Neutral V<sub>Bi</sub> in β-bismuth tetratitanate (34-atom cell, chemical potentials of the pure elements) was studied in DFT-PBE, where its energy of formation equals 6.14 eV.

Within MEAM (force field), B20 PtAl (P213) is found to have a cell volume per atom of 14.5 Å3/atom.

Neutral V<sub>O</sub> (site 2 of 2) in IrO<sub>2</sub> (iridium dioxide) (Cmmm) (24-atom simulation cell, +1% equibiaxial strain parallel to (110)) was studied in DFT-PBEsol, where its mean radial displacement of the defect's first coordination shell (positive outward) equals -0.060 Å and its maximum host-atom displacement equals 0.068 Å.

Within EAM (force field), L12 PtAu<sub>3</sub> is found to have a B<sub>0</sub> of 141 GPa.

The (11-20) surface of Hf2Zr2CN3 (R3m) (6.4 Å film) was studied in DFT-PBEsol, where its surface formation energy equals 3.17 J/m2.

The (0001) surface of InCu<sub>3</sub>O<sub>2</sub> (R-3m) (13.1 Å thick layer) was studied in PBE+U, where its ionization potential (IP) equals 4.46 eV.

Within vdW-DF2, a 2D form of Sn<sub>3</sub>SiGeC<sub>3</sub> (P3m1) (2L) (remark: doubtful: it includes the strain energy of another functional's geometry) is found to have a cleaving energy of 0.26 J/m2.

Within DFT-PBE, TiNbS4 (Cmmm) is found to have a cell volume per atom of 20.0 Å3/atom.